DFT results

VScKCl₆ (space group P3̄1c, #163) by r²SCAN+U+rVV10 shifted to the HSE06 gap => refractive index at long wavelengths 1.72, electronic permittivity 2.97, refractive index at 589 nm 1.76, birefringence at long wavelengths 0.033, birefringence at 589 nm 0.044, Abbe number 27
NiCu₃S₄ (space group I4̄2m, #121) by DFT-r2SCAN => field gradient Vzz (Ni) -0.09 ×10²¹ V/m², field gradient's asymmetry (Ni) 0.85, quadrupole coupling size (Ni) 0.336 MHz, highest NQR line (Ni) 0.187 MHz, field gradient Vzz (S) 2.22 ×10²¹ V/m², field gradient's asymmetry (S) 0.15